Computed values

Q: What does HSE06+SOC give for the junction between CdS1−xSex (x = 0.8125) and InP1−xSbx (x = 0.125), coherently strained to (110)-oriented InP0.875Sb0.125?
A: The VBO (first layer − the second layer) is -0.672 eV, the computed Eg(first layer) is 1.462 eV and the computed Eg(second layer) is 0.912 eV.

Task: estimate the HSE06+SOC result for InAs0.875Sb0.125/GaSb on GaSb(110).
Answer: CBO (second layer − the first layer) 0.885 eV, VBO (first layer − the second layer) -0.438 eV, computed Eg(first layer) 0.147 eV and computed Eg(second layer) 0.593 eV

Task: estimate the r2SCAN with HSE06 band edges result for a Zr2Si contact on InGaP2(001) (remark: this method failed its lab check).
Answer: n-type SBH 0.86 eV and p-type SBH 0.87 eV

Task: estimate the r2SCAN+rVV10 result for monoclinic HfTe3(001) on rhombohedral AlF3(11-20) (remark: this method failed a lab check: work of separation).
Answer: W_sep 0.23 J m⁻²

Q: What does r2SCAN with HSE06's opening give for a-SiO2/largely crystalline HfO2 with a mixed BaO_x–WO_x layer (50% Ba, 50% W) (remark: a learned potential made the glass)?
A: The computed slab band gap is 4.099 eV.

Task: estimate the r2SCAN+rVV10 result for monoclinic HfTe3(001) on rhombohedral NaErS2(10-14).
Answer: shortest distance across the interface 3.35 angstrom and dipole potential step across the interface -0.17 eV

Q: What does HSE06+SOC give for the junction between AlxGa1−xAs (x = 0.3125) and InxAl1−xAs (x = 0.125), coherently strained to (001)-oriented GaAs?
A: The CBO (second layer − the first layer) is -0.110 eV, the VBO (first layer − the second layer) is 0.261 eV, the computed Eg(first layer) is 1.718 eV and the computed Eg(second layer) is 1.869 eV.

Task: estimate the r2SCAN with HSE06 band edges result for a crystalline AuRe gate on a-Al2O3, with 7 O/nm² at the interface (remark: a learned potential made the glass; doubtful).
Answer: p-type SBH 2.228 eV

Q: What does HSE06 give for In substituting for Ge or Si at the SiO2/Si0.5Ge0.5(001) interface (1.62×10¹⁴ atoms/cm²) (remark: energies inside the insulator are largely the cost of charging the slab; an idealized interface; this method failed its lab check)?
A: The relative energy (Si site in bulk-like Si0.5Ge0.5 vs. main interface site) is 0.21 eV, the energy of the impurity replacing Si in the third atomic layer of Si0.5Ge0.5 with respect to the main interface site is 0.00 eV and the energy of the impurity replacing Ge in the third atomic layer of Si0.5Ge0.5 with respect to the main interface site is 0.10 eV.

Q: What does r2SCAN with HSE06 band edges give for a Ta2AlC contact on ZnO(0001) (remark: this method failed its lab check)?
A: The n-type SBH is -0.67 eV and the p-type SBH is 3.17 eV.

Task: estimate the r2SCAN+rVV10 result for trigonal Si3N4(10-10) on bcc Ta(110) (remark: an idealized interface; this method failed its lab check).
Answer: frozen-ion inverse interfacial capacitance -1.1 m²/F and additional equivalent oxide thickness (EOT) with clamped ions -0.4 angstrom

Q: What does HSE06 give for interfacial Zn occupying the Ga site at the Pt(311)/GaN(10-10) contact (2.02×10¹⁴ atoms/cm²) (remark: this method puts another site lower; an idealized interface; the same calculation in r2SCAN failed its lab check on Si and Ge)?
A: The change in the conduction-band Schottky barrier with dopant segregation (doped − undoped) is 0.30 eV.